crystal & symmetry & system & experimental value & method & result \\
\hline
C16H10HgN4S4 & C2 & -2.4% biaxial strain in the (001) plane & - & r2SCAN+D3(BJ) & calculated E$_g$ (direct) 2.601 eV \\
Cd$_2$AgCu$_3$Si$_2$O$_4$Te$_4$ & C2, no. 5 & - & - & HSE12s & calculated E$_g$ (direct) 1.858 eV \\
Al$_2$BAs$_3$ & Imm2, no. 44 & +0.75% shear deformation between [001] and [100] & - & HSE06 hybrid DFT & calculated E$_g$ (direct) 1.750 eV \\
Ge$_2$Bi$_2$S$_5$ & Cm, no. 8 & - & - & GW (G₀W₀@r2SCAN) & calculated E$_g$ (direct) 1.056 eV \\
ruthenium tetraphosphide & C222$_1$, no. 20 & - & RuP4 (r, CdP4 type, P21/c): band gap 0.38 eV (powder, 300 to 500 K, thermal gap, twice the resistivity activation energy, resistivity vs temperature) & HSE12s+SOC & calculated E$_g$ (direct) 1.883 eV \\
silicon tetrabromide & C2/c, no. 15 & external pressure of 8 GPa & - & HSE06+D3 & calculated E$_g$ (direct) 5.386 eV; harmonic average of the effective mass of holes over crystal directions 1.172 m_e \\
ZnCd$_2$Mg$_3$O$_6$ & P3m1, no. 156 & - & - & HSE06 hybrid DFT & calculated E$_g$ (direct) 1.510 eV; harmonic average of the effective mass of holes over crystal directions 1.058 m_e \\
In$_4$BAs$_3$Sb$_2$ & Cm, no. 8 & +1% isotropic strain within the (001) plane & - & HSE06 hybrid DFT & calculated E$_g$ (direct) 0.203 eV \\
Ca$_2$SbI & P3m1, no. 156 & - & - & GW (G₀W₀@PBE) & calculated E$_g$ (direct) 2.721 eV \\
ScLuY$_2$S$_6$ & C2/m, no. 12 & - & - & WC & calculated E$_g$ (direct) 0.881 eV \\
SrB$_2$S$_4$ & R-3, no. 148 & +3% isotropic strain within the (0001) plane & - & DSH & calculated E$_g$ (direct) 4.891 eV \\
C$_6$H$_8$N$_{10}$O$_{10}$ & P-1, no. 2 & -1.6% isotropic strain within the (010) plane & - & HSE06+D3 & calculated E$_g$ (direct) 3.557 eV; strain energy E$_s$ 0.979 meV atom⁻¹; half-trace of the in-plane stress tensor (compression negative) -0.624 GPa \\
MgIn2S4 & P63mc & - & - & HSE06@PBE & calculated E$_g$ (direct) 1.562 eV \\
Nb$_2$Ir$_2$GaBi & I-42d & at the lattice parameters of Nb$_2$Co$_2$GaBi & - & HSE12s & calculated E$_g$ (direct) 1.070 eV; harmonic average of the effective mass of holes over crystal directions 0.427 m_e; Voigt–Reuss–Hill shear modulus 98.43 GPa; isotropic Young's modulus in the Voigt–Reuss–Hill (VRH) scheme 270.5 GPa; stiffness matrix element C11 473.9 GPa; stiffness matrix element C12 300.7 GPa \\
CuLi$_4$Br$_5$ & R3m, no. 160 & - & - & HSE12 & calculated E$_g$ (direct) 3.847 eV \\
In$_2$SbAsS$_6$Se$_2$ & P1, no. 1 & - & - & HSE06 hybrid DFT & calculated E$_g$ (direct) 2.913 eV; harmonic average of the effective mass of holes over crystal directions 1.066 m_e \\
GaAl$_6$ScN$_8$ & P3m1, no. 156 & - & - & HSE06 hybrid DFT & calculated E$_g$ (direct) 4.327 eV; median optical transition energy E$_{med}$ 9.741 eV \\
Ga6PAs5 & C2 & - & - & QSGW & calculated E$_g$ (direct) 1.881 eV \\
Zr$_3$S$_2$Se$_4$ & P3m1, no. 156 & - & - & rev-vdW-DF2 & calculated E$_g$ (direct) 0.880 eV \\
Al$_2$GaScO$_6$ & P-3m1, no. 164 & fixed ScInAl$_2$O$_6$ cell & - & GW (G₀W₀@PBE) & calculated E$_g$ (direct) 4.658 eV \\
Mg$_6$Ca$_3$Sb$_2$NAs$_3$ & P31m, no. 157 & - & - & TPSS & calculated E$_g$ (direct) 1.495 eV \\
Sn$_4$TeS$_7$ & P3m1, no. 156 & +1.5% isotropic strain within the (0001) plane & - & rVV10 & calculated E$_g$ (direct) 0.633 eV \\
AuAsTe & C2/c, no. 15 & - & - & HSE06 hybrid DFT & calculated E$_g$ (direct) 1.114 eV \\
ZnPb3Se2Te2 & R3m & - & - & HSE06 hybrid DFT & calculated E$_g$ (direct) 1.392 eV \\